rhombohedral Ga2TeSe (R3m) | PET-MAD-S 1.6+D3(BJ) (machine-learned potential) | elastic constant C44: 10.11 GPa | Poisson's ratio (Hill average): 0.234
purple plague (AuAl2) (Fm-3m), on the lattice of AuGa2 | PBE | elastic constant C44: 46.71 GPa | Poisson's ratio (Hill average): 0.283 | longitudinal speed of sound in a polycrystal: 4.149 km/s | transverse speed of sound in a polycrystal: 2.282 km/s | elastic Debye temperature: 279.5 K [lab value: unstrained AuAl2 (CaF2 type, Fm-3m): Debye temperature = 297 K (calorimetric, from 1.4-4.2 K heat capacity, low-temperature calorimetry)]
CsCl-type LiAg | PBE | elastic constant C44: 30.05 GPa | Poisson's ratio (Hill average): 0.358
hexagonal LiNbF3 (P63/mmc) | PET-OMat-S (machine-learned potential) | elastic constant C44: 8.15 GPa
Al6P5As (P3m1) | SevenNet-0 (machine-learned potential) | elastic constant C44: 29.20 GPa
trigonal InPO4 (P3121) | SevenNet-0 (machine-learned potential) | elastic constant C44: 17.17 GPa | Poisson's ratio (Hill average): 0.247 | longitudinal speed of sound in a polycrystal: 3.280 km/s | transverse speed of sound in a polycrystal: 1.901 km/s | elastic Debye temperature: 252.6 K
trigonal Zr2S3Se (P3m1) | PET-OMat-S+D3(BJ) (machine-learned potential) | elastic constant C44: 14.46 GPa | Poisson's ratio (Hill average): 0.222
rhombohedral InGaAl2O6 (R3) | MACE-MPA-0 (machine-learned potential) | elastic constant C44: 82.22 GPa | Poisson's ratio (Hill average): 0.291 | longitudinal speed of sound in a polycrystal: 7.629 km/s | transverse speed of sound in a polycrystal: 4.142 km/s | elastic Debye temperature: 637.6 K
trigonal Cd4SSe2Te (P3m1) | PET-MAD-S 1.6 (machine-learned potential) | elastic constant C44: 13.31 GPa | Poisson's ratio (Hill average): 0.352 | longitudinal speed of sound in a polycrystal: 3.527 km/s | transverse speed of sound in a polycrystal: 1.685 km/s | elastic Debye temperature: 182.8 K
fluorite-type CoSi2 (Fm-3m) | PBE | elastic constant C44: 84.84 GPa | Poisson's ratio (Hill average): 0.339 | longitudinal speed of sound in a polycrystal: 7.329 km/s | transverse speed of sound in a polycrystal: 3.615 km/s | elastic Debye temperature: 515.0 K [lab value: C44 = 84 GPa (single crystal, 298 K, ultrasonic), Debye temperature = 520 K (calorimetric, low-temperature specific heat)]
trigonal InAlP2 (P3m1), on the lattice of GaAlP2 | PET-MAD-S 1.6 (machine-learned potential) | elastic constant C44: 25.16 GPa
MgCd4S4Se (R3m) | PET-OMat-S (machine-learned potential) | elastic constant C44: 14.98 GPa | Poisson's ratio (Hill average): 0.350 | longitudinal speed of sound in a polycrystal: 4.151 km/s | transverse speed of sound in a polycrystal: 1.995 km/s | elastic Debye temperature: 224.6 K